Calculated properties

| crystal | symmetry | system | method | remark | result |
|---|---|---|---|---|---|
| underdense amorphous InGaZnO4 of density 5.24 g/cm³ | - | O atom (bonded to 1 In and 2 Zn; to 1 In, 1 Ga and 2 Zn without the defect; 2.89 Å from the defect) at an O vacancy holding one H (charge +1; as H on metal; the missing O was bonded to 1 In, 2 Ga and 1 Zn; nearest metals Ga at 2.0 Å, Ga at 2.0 Å, Zn at 2.1 Å, In at 2.4 Å and Zn at 3.7 Å) | LAK on r2SCAN geometries | such values missed their lab check; a learned potential made the glass; the structure isn't a minimum in HSE06 | quadrupole coupling C_Q of ¹⁷O 2.79 MHz |
| tetragonal barium metatitanate | #99 | Cu_Ba center | hybrid DFT (HSE06) | the perfect host is probably unstable at 0 K; this method missed its lab check on levels | zero phonon line (electron capture at charge +1) 2.30 eV; relaxation energy (electron capture at charge +1) 1.18 eV; mean phonon energy (electron capture at charge +1) 74 meV; lower bound on the Huang Rhys factor (electron capture at charge +1) 15.9; classical barrier to nonradiative capture (electron capture at charge +1) 0.27 eV; emission peak if radiative (electron capture at charge +1) 1.12 eV |